DFT results

MS1 run on ordered GeSe0.5Te0.5 [No. 26], two-dimensional (2D) nanosheet, 2 layers thick (remark: doubtful) finished: EA = 3.6 eV
r²SCAN run on InNa5S4 [No. 11], (100) facet, 13.4-Å-thick slab finished: EA = 2.1 eV
r²SCAN run on Al2PSb [I-42d], (110) surface, 6.2 Å film finished: EA = 5.0 eV
GGA-PBEsol run on AgScSe2 [No. 19], (100) facet, 4.0-Å-thick slab finished: EA = 4.1 eV